At the r2SCAN+U level, FeGaSbO6 [C2/c, #15] shows a gap slope with pressure of -14.1 meV/GPa, a theoretical gap slope with log volume of 2.50 eV, a log moment slope with log volume of 0.08 and a hydrostatic bulk modulus of 177 GPa.
At the r2SCAN+rVV10 level, MnTiS4 [P2/m, #10] shows a gap slope with pressure of -87.5 meV/GPa, a theoretical gap slope with log volume of 2.63 eV, a theoretical least direct gap slope with log volume of 2.73 eV, a log moment slope with log volume of 0.22 and a hydrostatic bulk modulus of 30.1 GPa.
According to r2SCAN+rVV10, C6H10Cl2N2O [P-1, #2] has a gap slope with pressure of -77.9 meV/GPa, a theoretical gap slope with log volume of 1.30 eV, a theoretical least direct gap slope with log volume of 1.20 eV and a hydrostatic bulk modulus of 16.7 GPa.
According to r2SCAN, SrCa2SbO6 [P1, #1] has a gap slope with pressure of -1.1 meV/GPa, a theoretical gap slope with log volume of 0.11 eV, a theoretical least direct gap slope with log volume of 0.04 eV, a log moment slope with log volume of 0.17 and a hydrostatic bulk modulus of 98.9 GPa.